First-principles data

According to rev-vdW-DF2, Sc(MeCp)3 adsorbed on Al/Sc-terminated Al3Sc(111) precovered with 2.0 (MeCp) per nm² (A = 2.03 nm²) (remark: the surface itself rearranges) has a shortest bond from adsorbate C to surface Sc of 2.48 Å, a longest Sc-C bond length within the adsorbate of 2.60 Å and a longest C-C bond length within the adsorbate of 1.50 Å.